Calculated properties

[PBEsol] CdZrS3 (space group R-3c): formation energy = -1.06 eV/atom
[PBEsol] orthorhombic Na9 P1 Sb2 (space group Immm): formation energy = -0.37 eV/atom
[optB88-vdW] NiAs-type molybdenum mononitride (space group P6_3/mmc) (remark: doubtful: it includes the strain energy of another functional's geometry): formation energy = -0.32 eV/atom [observed: MoN (phase not stated): formation enthalpy = -17 kcal/mol]
[PBE+D3(BJ)] monoclinic Nb1 S6 W2 (space group Cm): formation energy = -1.02 eV/atom